Computed values

[HISS + one-dimensional multiphonon theory with HSE06 coupling] bixbyite Y₂O₃, Sb incorporated on the Y sublattice (Sb(Y)), Y site type: 6 × O at mean 2.28 Å, spin polarization 0 μB at q = 0 and 1 μB at q = -1, metastable minimum used for q = -1 (remark: one charge is never the lowest (negative U); the carrier changes its orbital on the way; from an extrapolated curve; other routes probably dominate; such values missed their lab check badly, and real capture can be far faster): electron capture cross section by direct multiphonon emission at room temperature for the defect in charge state 0 = 6.5e-20 cm²
[B3LYP-D4/C-PCM with no outer waters] [Ru(C₆H₄O₂)₂(OH)(H₂O)]²⁻ anion in water, octahedral, doublet, ligand bound by 4 phenolic O; ligand, in any protonation state: catecholate: O–H bond length for the most positively charged H = 0.972 Å, zero-point energy = 553.5 kJ/mol, number of atoms directly bonded to the ruthenium atom = 6